VTi (Pm-3m, #221)
functional: DFT (PBEsol)
remark: not the ground state; doubtful
mean atomic volume: 14.6 Å^3/atom

Li2TiN2 (P-3m1), +2.4% uniaxial strain along [1-100]
functional: DFT (PBEsol)
mean atomic volume: 8.8 Å^3/atom